| Compound | Space group | Functional | Result |
|---|---|---|---|
| InPu2Br6 | P-31m | r2SCAN+U | number of 4p electrons per bromine atom in filled states 5.3; normalized first moment of the occupied Br 4p projected density of states about the VBM -4.37 eV |
| Pd5AlI2 | I4/mmm | r2SCAN+rVV10 | number of 4d electrons per palladium atom in filled states 9.3; centroid of the occupied Pd 4d PDOS (EF = 0) -2.80 eV; number of 3p electrons per aluminum atom in filled states 1.9; centroid of the occupied Al 3p PDOS (EF = 0) -4.09 eV; number of 5p electrons per iodine atom in filled states 5.1; centroid of the occupied I 5p PDOS (EF = 0) -3.78 eV |
| NiPtBi | P-3m1 | r2SCAN+rVV10 | absorption cross section per particle volume (C_abs/V) for a small sphere immersed in water, 400 to 700 nm 15 μm²/μm³; absorption cross section per particle volume (C_abs/V) for a small sphere immersed in water, 700 to 1350 nm 4.0 μm²/μm³ |
| Mg3Ni2CuIn3 | P-62m | r2SCAN meta-GGA | absorption cross section per particle volume (C_abs/V) for a small sphere immersed in water, 400 to 700 nm 11 μm²/μm³; absorption cross section per particle volume (C_abs/V) for a small sphere immersed in water, 700 to 1350 nm 4.7 μm²/μm³ |
| ZrMnSi | P-62m | r2SCAN + SOC | MAE/V -0.26 MJ/m³; E_MCA -0.078 meV per magnetic atom; spin magnetization μ₀M 0.64 T |
| BaCu5Ga7 | Imm2 | r2SCAN meta-GGA | average net Bader charge per Ba atom 1.07 e; average net Bader charge per Cu atom -0.17 e; average net Bader charge per Ga atom -0.03 e |
| AgCu2ZrCl8 | P-1 | r2SCAN+rVV10 | electron effective mass at 4° from [011] 5.5 m₀; electron effective mass at 8° from [01−1] 7.6 m₀ |
| ZrTaZn4 | F-43m | r2SCAN meta-GGA | NN Zn–Zn separation 2.53 Å; minimum Ta–Zn interatomic distance 2.98 Å; minimum Zr–Zn interatomic distance 2.98 Å |
| CoMn2Ti3(PO4)6 | P1 | r2SCAN+U | average Bader volume of Co 8.9 Å³; average Bader volume of Mn 11.6 Å³; average Bader volume of Ti 6.8 Å³; average Bader volume of P 2.8 Å³; average Bader volume of O 15.4 Å³ |
| Rb2CePd3S6 | Fmmm | r2SCAN+rVV10 | electron effective mass 12.00 m₀ |
| Sc2CuAu3 | P4mm | r2SCAN meta-GGA | imaginary dielectric function ε2 (interband only) at 0.5 eV 14; imaginary dielectric function ε2 (interband only) at 0.75 eV 8.8; imaginary dielectric function ε2 (interband only) at 1 eV 8.9; imaginary dielectric function ε2 (interband only) at 1.25 eV 12; imaginary dielectric function ε2 (interband only) at 1.5 eV 18; imaginary dielectric function ε2 (interband only) at 2 eV 18 |
| LaAgTe2 | P21/c | r2SCAN+rVV10 | hole effective mass at 4° from [101] 0.16 m₀; hole effective mass at 8° from [10−1] 0.84 m₀; hole mass along the b-axis 1.2 m₀ |
| Ba5Ca2Nb3O15 | I4/m | r2SCAN meta-GGA | ρ 5.67 g/cm3 |
| TlCdBr2Cl | P4/mmm | r2SCAN+rVV10 shifted to the HSE06 gap | ordinary-ray index of refraction at a wavelength of 589 nm 2.12; n (E ∥ c, λ = 589 nm) 2.10 |
| Fe2Ge | P-3m1 | r2SCAN meta-GGA | calculated VBM–CBM gap 0.00 eV |
| SrScS2F | P4/mmm | r2SCAN meta-GGA | electron DOS effective mass 0.60 m₀; effective DOS Nc (T = 300 K) 1.2e+19 cm⁻³; CB1–CB2 separation 0.73 eV; hole effective mass 0.56 m₀; effective hole mass for density of states calculations 0.70 m₀; effective valence band density of states (300 K) 1.5e+19 cm⁻³ |
| CaPd4Ag | F-43m | r2SCAN meta-GGA | second-order elastic constant C11 168 GPa; second-order elastic constant C12 96.5 GPa; second-order elastic constant C44 55.5 GPa |
| Sc3PdAu2In3 | P-62m | r2SCAN meta-GGA | volume 19.9 Å3/atom |
| BaCoPuO5 | C2/c | r2SCAN+U | VBM offset between the two spin channels 0.10 eV; spin splitting between the conduction band edges 0.86 eV |
| C20H20Br4O8 | P-1 | HSE06 hybrid DFT | calculated VBM–CBM gap 2.25 eV |
| Ca3PdN | Pmma | r2SCAN meta-GGA | average Bader volume of Ca 15.9 Å³; average Bader volume of Pd 40.6 Å³; average Bader volume of N 21.1 Å³ |
| TaV2W2Si10 | I4/mmm | r2SCAN meta-GGA | colour parameter L* 73; a* value 0.00; b* value 0.00; C* (CIELAB color) 0.00 |
| YHBr3 | P2/c | r2SCAN+rVV10 | c-axis electron effective mass 1.2 m₀; electron mass parallel to the b-axis 5.1 m₀; me* (⊥ bc) 13 m₀ |
| MgRuZn | Imma | r2SCAN meta-GGA | R(450 nm) 49 %; R(550 nm) 57 %; R(633 nm) 55 %; R(650 nm) 53 % |